hafnium zirconium niobium nitride (HfZrNbN3) in #107 (biaxially strained by +3% in the (001) plane) was studied in PBEsol, where its a-axis length equals 3.257 Å, its unit cell dimension c equals 13.34 Å, its calculated density equals 9.498 g/cm³, its mean nearest-neighbour distance equals 2.198 Å, its minimum first-shell distance around Zr equals 2.179 Å and its ε_zz (z normal to the (001) plane) equals -1.033 %.
Within r2SCAN, TiMg2GeO6 in #146 (under 15 GPa pressure) is found to have an a-axis length of 4.912 Å, a unit cell dimension c of 13.34 Å, a calculated density of 4.739 g/cm³, a mean nearest-neighbour distance of 1.868 Å, a minimum first-shell distance around Ti of 1.862 Å and a distance from titanium to the furthest atom in its first coordination sphere of 2.039 Å.
tetragonal perovskite TiBaO3 was studied in PBEsol, where its a-axis length equals 3.959 Å, its unit cell dimension c equals 4.037 Å, its calculated density equals 6.119 g/cm³, its mean nearest-neighbour distance equals 2.089 Å, its minimum first-shell distance around Ba equals 2.776 Å and its distance from barium to the furthest atom in its first coordination sphere equals 2.879 Å. Experimentally, it has a = 3.99, c = 4.04 Å (tetragonal perovskite) and a density of 6.08 g/cm³ (tetragonal, 293 K).
Ni2Sr3Ge4O14 in #5 was studied in PBE+U, where its a-axis length equals 14.89 Å, its lattice parameter b equals 8.114 Å, its unit cell dimension c equals 5.256 Å and its conventional unit cell angle β equals 94.40 deg.